DFT results

When monoclinic GeSi$_3$O$_8$ (C2, no. 5) is calculated with PBEsol+D3, the calculated bandgap is 4.6 eV.
When trigonal SrGaAl$_2$Si (P$\bar{3}$m1, no. 164) is calculated with DFT (PBE) (remark: without LO-TO splitting), the highest optical phonon frequency at Γ is 346 cm^-1.